DFT results

Compound; System; Functional; Remark; ΔBE(Zn 2p3/2) vs. the substrate peak [eV]
hydroxylated wurtzite ZnO(0001) with a bridging OH density of 5.6 × 10¹⁴ cm⁻²; "surface Zn atom (bonded to 4 O; 1.3 Å below the adsorbate-free surface's top heavy atom; one of 4 alike) beside intact adsorbed C2H4, areal coverage of 0.92 per square nanometer"; HSE06 ΔSCF on r²SCAN+rVV10 geometries; "the slab has an unscreened polarization field; the slab's own field lowers the top's lines by roughly 0.2 eV against the substrate's; a bond of the surface opens"; 0.46